DFT results

Within RPBE//rev-vdW-DF2, chd adsorbed on Ru(0001) precovered with 1.3 hfac per nm² (1.59 nm² cell, chd: 1,3-cyclohexadiene, hfac: hexafluoroacetylacetonate) (remark: the same calculation in rev-vdW-DF2 missed its lab check on clean surfaces) is found to have an adsorption energy (negative if bound) of -0.80 eV.
Within r2SCAN+rVV10//rev-vdW-DF2, AlH(CH3)2 on Al/Ir-terminated IrAl(110) with 9.8 preadsorbed F atoms/nm² (1.02 nm² surface supercell) (remark: the same calculation in rev-vdW-DF2 missed its lab check on clean surfaces; the surface itself rearranges; the layer rearranges into a higher form than its reference, and a lower one may exist; an adsorbed state may be short-lived; it may split as it lands; the layer has a lower arrangement that the search missed; the search may have missed a lower arrangement of the layer; may include a further rebuilding of the surface) is found to have an adsorption energy (negative if bound) of -4.69 eV.
Within r2SCAN+rVV10, adsorbed CF2 on bare Re(0001) (intact molecule, surface coverage 0.95 nm^-2) (remark: this method missed its lab check; at best metastable, as a reacted form is lower in r2SCAN+rVV10) is found to have an adsorption energy (negative if bound) of -2.71 eV.
RuCp2 adsorbed on hydroxylated tetragonal SrTiO3(001), SrO-ended, with 3.3 OH that bridge two Sr and 3.3 lattice OH per nm² (coverage 0.83 per nm², intact) was studied in HSE06-D3//r2SCAN+rVV10 (remark: not checked against measurements; the real surface's reconstruction is left out; the surface is metastable, as it has a lower form), where its adsorption energy (negative if bound) equals -1.04 eV.
Si(OEt)4 adsorbed on bare GaN(10-10) (intact molecule, surface coverage 0.55 nm^-2) was studied in HSE06-D3//r2SCAN+rVV10 (remark: not checked against measurements; partly dissociated, with a bond stretched by over 18%), where its adsorption energy (negative if bound) equals -3.79 eV.
Within rev-vdW-DF2//r2SCAN+rVV10, EtOH adsorbed on α-cristobalite SiO2(101) with 4.9 Cl per nm² (intact molecule, surface coverage 0.61 nm^-2) (remark: not checked against measurements) is found to have an adsorption energy (negative if bound) of -0.37 eV.
Within r2SCAN+rVV10//rev-vdW-DF2, Al(C2H5)2(EtCp) adsorbed on Al-terminated Ni2Al3(10-11) (remark: the same calculation in rev-vdW-DF2 missed its lab check; an adsorbate's ring lies on the surface, and has nearly left its metal) is found to have an adsorption energy (negative if bound) of -2.23 eV and a formation energy (against Al(s), CH4(g) and H2(g)) of 8.71 eV.
RuCp2 adsorbed on chlorinated α-Al2O3(0001), with 5.1 terminal Cl and 5.1 bridging OH per nm² (intact molecule, surface coverage 0.73 nm^-2) was studied in ωB97M-V//r2SCAN+rVV10 (remark: not checked against measurements), where its adsorption energy (negative if bound) equals -0.38 eV.
SiH3OC(CH3)(CHC(CH3)(O)) adsorbed on Ir(100) was studied in r2SCAN+rVV10//rev-vdW-DF2 (remark: the same calculation in rev-vdW-DF2 missed its lab check; a lower, chelated state may have been missed), where its adsorption energy (negative if bound) equals -2.53 eV and its formation energy (against CH4(g), H2O(g), SiH4(g) and H2(g)) equals 3.30 eV.
Within HSE06-D3//r2SCAN+rVV10, CO adsorbate on β-phase Si3N4(0001) with 6.0 Si-H and 6.0 NH nm⁻² (intact molecule, surface coverage 0.67 nm^-2) (remark: not checked against measurements) is found to have an adsorption energy (negative if bound) of -0.18 eV.
SiCl4 adsorbate on RhSi(011) in the MnP structure type (axis setting b < a < c), Si-terminated and precovered with 7.6 Cl atoms per nm² (1.58 nm² surface supercell) was studied in optB88-vdW//rev-vdW-DF2 (remark: the same calculation in rev-vdW-DF2 missed its lab check on clean surfaces), where its adsorption energy (negative if bound) equals -0.47 eV and its change in adsorption energy from the clean surface (positive if weaker) equals 0.09 eV.
Co(CO)4 adsorbed on the (100) face of CoSi terminated by both cobalt and silicon and already bearing 13.7 silicon adatoms per square nanometer (1.17 nm² surface supercell) was studied in rev-vdW-DF2 (remark: this method missed its lab check on clean surfaces; the surface itself rearranges), where its adsorption energy (negative if bound) equals -2.36 eV.
Within r2SCAN+rVV10, pyridine adsorbed on Si(100)-(2×1), with one Br on each dimer atom (coverage 0.85 per nm², intact) (remark: not checked against measurements) is found to have an adsorption energy (negative if bound) of -0.35 eV.
adsorbed [Al(CH3CH(CH2)CH3)2(acac)] on the aluminum/ruthenium-terminated (110) surface of RuAl (acac: acetylacetonate) was studied in rev-vdW-DF2 (remark: this method missed its lab check), where its adsorption energy (negative if bound) equals -2.47 eV and its formation energy (against Al(s), CH4(g), H2O(g) and H2(g)) equals 6.07 eV.
Within r2SCAN+rVV10//rev-vdW-DF2, MoCl5 adsorbed on Si-terminated Mo3Si(110) precovered with 3.0 N(CH3)2 per nm² (1.35 nm² cell) (remark: the same calculation in rev-vdW-DF2 missed its lab check on clean surfaces; the layer rearranges into a higher form than its reference, and a lower one may exist) is found to have an adsorption energy (negative if bound) of -3.45 eV.
Within HSE06-D3//r2SCAN+rVV10, SiH3Cl(ads) on bare monoclinic-phase ZrO2(-111) (intact molecule, surface coverage 0.75 nm^-2) (remark: not checked against measurements; at best metastable, as a reacted form is lower in r2SCAN+rVV10) is found to have an adsorption energy (negative if bound) of -1.22 eV.
Hf(NMe2)4 adsorbed on fluorinated anatase TiO2(001), with 4.7 terminal F per nm² (coverage 0.78 per nm², intact) was studied in ωB97M-V//r2SCAN+rVV10 (remark: not checked against measurements; the real surface's reconstruction is left out; at best metastable, as a reacted form is lower in r2SCAN+rVV10), where its adsorption energy (negative if bound) equals -3.24 eV.
Within RPBE-D3//r2SCAN+rVV10, CH4 adsorbate on a clean InAs(110) substrate (intact molecule, surface coverage 0.64 nm^-2) (remark: the same calculation in r2SCAN+rVV10 missed its lab check) is found to have an adsorption energy (negative if bound) of -0.15 eV.
Within optB88-vdW//rev-vdW-DF2, Mo((CH3)3CN)2(N(CH3)2)2 adsorbed on Mo(321) precovered with 7.8 O per nm² (1.67 nm² cell) (remark: the same calculation in rev-vdW-DF2 missed its lab check on clean surfaces; the layer rearranges into a higher form than its reference, and a lower one may exist; it may split as it lands) is found to have an adsorption energy (negative if bound) of -2.96 eV.
Rh(C2H4)2(O2C5H7) adsorbed on CH3-precovered Rh(111) at 6.4 CH3 nm⁻² (1.57 nm² cell, acac: acetylacetonate) was studied in RPBE//rev-vdW-DF2 (remark: the same calculation in rev-vdW-DF2 missed its lab check on clean surfaces), where its adsorption energy (negative if bound) equals 0.47 eV.
SiCl4 adsorbed on CsCl-type RuSi(110), Ru/Si termination, O precoverage 12.3 nm⁻² (0.97 nm² surface supercell) was studied in r2SCAN+rVV10//rev-vdW-DF2 (remark: the same calculation in rev-vdW-DF2 missed its lab check on clean surfaces; the surface itself rearranges; the layer rearranges into a lower form than its reference; an adsorbed state may be short-lived; the layer has a lower arrangement that the search missed; the search may have missed a lower arrangement of the layer; may include a further rebuilding of the surface), where its adsorption energy (negative if bound) equals -0.54 eV and its change in adsorption energy from the clean surface (positive if weaker) equals -0.01 eV.
Within r2SCAN+rVV10//rev-vdW-DF2, TiBr4 adsorbed on the CH3CH(CH2)CH3-precovered Al-terminated Al3Ti(110) surface (3.6 CH3CH(CH2)CH3/nm²) (1.4 nm² surface supercell) (remark: the same calculation in rev-vdW-DF2 missed its lab check on clean surfaces; the program warned about an electronic state; an adsorbed state may be short-lived) is found to have an adsorption energy (negative if bound) of -0.68 eV.
TiF4 adsorbed on Al-terminated γ-TiAl(110) precovered with 17.5 Al per nm² (1.37 nm² surface supercell) was studied in rev-vdW-DF2 (remark: this method missed its lab check on clean surfaces), where its adsorption energy (negative if bound) equals -1.60 eV and its change in adsorption energy from the clean surface (positive if weaker) equals 0.90 eV.
GaEt3 adsorbed on amorphous HfO2 with 6.7 F per nm² (coverage 0.84 per nm², intact) was studied in r2SCAN+rVV10 (remark: not checked against measurements; one small patch, and a learned potential made the glass; the surface is metastable, as it has a lower form), where its adsorption energy (negative if bound) equals -1.48 eV.
Within rev-vdW-DF2//r2SCAN+rVV10, SF6 adsorbed on hydroxylated bixbyite In2O3(111), with 3.4 bridging OH per nm² (coverage 0.56 per nm², intact) (remark: not checked against measurements) is found to have an adsorption energy (negative if bound) of -0.25 eV.
Within rev-vdW-DF2, Ni(CH2CHCH2)2 adsorbed on Ni-terminated δ-Ni2Si(100) (axes b < a < c) precovered with 8.6 SiCl per nm² (1.05 nm² cell) (remark: this method missed its lab check on clean surfaces; the layer has a lower arrangement that the search missed) is found to have an adsorption energy (negative if bound) of -0.48 eV.
the HCOOH + bare wurtzite ZnO(10-10) system (intact molecule, surface coverage 0.75 nm^-2) was studied in r2SCAN+rVV10 (remark: at best metastable, as a reacted form is lower in r2SCAN+rVV10), where its adsorption energy (negative if bound) equals -1.12 eV.
Within rev-vdW-DF2, CH3CHO adsorbed on Al/Cu-terminated η2-CuAl(001) (axes b < c < a) (remark: this method missed its lab check) is found to have an adsorption energy (negative if bound) of -1.95 eV and a formation energy (against CH4(g), H2O(g) and H2(g)) of 0.60 eV.
Within RPBE//rev-vdW-DF2, CH4 adsorbed on the CH3-precovered Al-terminated Al3Ta(110) surface (8.6 CH3/nm²) (1.4 nm² surface supercell) (remark: the same calculation in rev-vdW-DF2 missed its lab check on clean surfaces; the layer has a lower arrangement that the search missed) is found to have an adsorption energy (negative if bound) of 0.05 eV and a change in adsorption energy from the clean surface (positive if weaker) of 0.01 eV.
Si2H6 adsorbed on Si-terminated TaSi2(10-12) precovered with 15.7 F per nm² (1.53 nm² cell) was studied in r2SCAN+rVV10//rev-vdW-DF2 (remark: the same calculation in rev-vdW-DF2 missed its lab check on clean surfaces; the surface itself rearranges; the layer rearranges into a lower form than its reference; it may split as it lands; the layer has a lower arrangement that the search missed; the search may have missed a lower arrangement of the layer; may include a further rebuilding of the surface), where its adsorption energy (negative if bound) equals -0.50 eV.
Ti(N(CH3)2)2Cl2 adsorbed on Si-terminated C49-TiSi2(021) (axes a < c < b) was studied in r2SCAN+rVV10//rev-vdW-DF2 (remark: the same calculation in rev-vdW-DF2 missed its lab check; some starts fell apart, so it may be short-lived), where its adsorption energy (negative if bound) equals -1.89 eV and its formation energy (against Ti(s), CH4(g), NH3(g), HCl(g) and H2(g)) equals -1.57 eV.
Pt(MeCp)Me3 adsorbed on bare GaAs(110) (intact molecule, surface coverage 0.74 nm^-2) was studied in RPBE-D3//r2SCAN+rVV10 (remark: the same calculation in r2SCAN+rVV10 missed its lab check; partly dissociated, with a bond stretched by over 18%), where its adsorption energy (negative if bound) equals -1.06 eV.